Simulation summary

ωB97X-D3(BJ) gives gaseous SiMe(OMe) (name: methoxo(methyl)silicon) a r(Si-C) (center to ligand) of 1.890 Å, a d(Si–O) of 1.655 Å and an angle between the Si–C and Si–O bonds of 97 degrees.

harmonic transition-state theory on RPBE//rev-vdW-DF2 gives the splitting of surface-bound SiFI into surface-bound SiI and one fluorine adatom on the nickel/silicon-terminated (010) face of NiSi (b the shortest axis, c the longest) (remark: a much lower path may exist) a log10 kf(200 °C) in s⁻¹ of 1.6, a log10 kf(300 °C) in s⁻¹ of 3.5, a log10 kf(400 °C) in s⁻¹ of 4.9 and a log10 of the site-normalized backward rate constant in s⁻¹ at unit coverages, 300 °C of 0.7.